{"compound": "bcc Mo Σ9 (221)[1-10] symmetrical tilt grain boundary containing P", "system": "Mo-site substitution, solute areal density 1.12 nm⁻²", "method": "LAK + Landauer transport", "remark": "the same calculation in r2SCAN missed its lab check on pure metals' clean boundaries; may not be converged", "additional specific resistance due to the solute [fΩ m²]": -0.044, "area-specific resistance [fΩ m²]": 0.901, "mean probability of electron backscattering at the interface [%]": 50.9, "Landauer conductance per unit area [×10¹⁵ S/m²]": 0.5652}
{"compound": "fcc Cu Σ3(111)[1-10] symmetric tilt GB (coherent twin) with H solute", "system": "interstitial, 3.01 solute atoms/nm²", "method": "r2SCAN + Landauer transport", "remark": "this method missed its lab check on pure metals' clean boundaries; the solute hardly binds there; the solute's site lies off the boundary plane; may not be converged", "additional specific resistance due to the solute [fΩ m²]": 0.0592, "area-specific resistance [fΩ m²]": 0.0843, "mean probability of electron backscattering at the interface [%]": 8.60, "Landauer conductance per unit area [×10¹⁵ S/m²]": 1.020}
{"compound": "tantalum on the Al sublattice at the Σ3 (112)[1-10] symmetric tilt grain boundary in RuAl with the CsCl structure", "system": "1.15 solute atoms/nm²", "method": "LAK + Landauer transport", "remark": "the same calculation in r2SCAN missed its lab check on pure metals' clean boundaries; may not be converged", "additional specific resistance due to the solute [fΩ m²]": 0.027, "area-specific resistance [fΩ m²]": 0.724, "mean probability of electron backscattering at the interface [%]": 49.7, "Landauer conductance per unit area [×10¹⁵ S/m²]": 0.6863}
{"compound": "hcp Ru (11-23)[1-100] symmetrical tilt grain boundary containing Al", "system": "Ru-site substitution, solute areal density 3.63 nm⁻²", "method": "r2SCAN + Landauer transport", "remark": "this method missed its lab check on pure metals' clean boundaries; may not be converged", "additional specific resistance due to the solute [fΩ m²]": 0.016, "area-specific resistance [fΩ m²]": 0.665, "mean probability of electron backscattering at the interface [%]": 53.7, "Landauer conductance per unit area [×10¹⁵ S/m²]": 0.8070}